Simulation summary

When sphalerite-type CdSe is calculated with HSEsol, the calculated band gap is 1.41 eV. In experiments on it, the band gap is 1.7 eV (zincblende, 300 K).
When Al2Be2Zr4C7 [P-3m1, no. 164] is calculated with DFT-r2SCAN, the calculated band gap is 0.00 eV.
When C17H23 [P-3] is calculated with DFT-HSE06, the calculated band gap is 3.26 eV.
When Ag12Hg6Ge5RuS24 [P1, no. 1] is calculated with r2SCANh, the calculated band gap is 1.26 eV.